Q: What does hybrid DFT (HSE06) give for LaPdSn2 [Cmcm] (r2SCAN structure, axes a < c < b)?
A: The G/A (ballistic) across (001) is 0.450 ×10¹⁵ S/m², the G/A (ballistic) across (100) is 0.418 ×10¹⁵ S/m², the G/A (ballistic) across (010) is 0.286 ×10¹⁵ S/m², the G/A (ballistic) across (110) is 0.416 ×10¹⁵ S/m², the G/A (ballistic) across (101) is 0.422 ×10¹⁵ S/m² and the G/A (ballistic) across (011) is 0.444 ×10¹⁵ S/m².

Q: What does TASK give for RhBe [Pm-3m] (remark: not checked against measurements)?
A: The G/A (ballistic) across (001) is 1.34 ×10¹⁵ S/m², the G/A (ballistic) across (110) is 1.36 ×10¹⁵ S/m², the G/A (ballistic) across (111) is 1.37 ×10¹⁵ S/m² and the orientation-averaged ballistic conductance per unit area is 1.35 ×10¹⁵ S/m².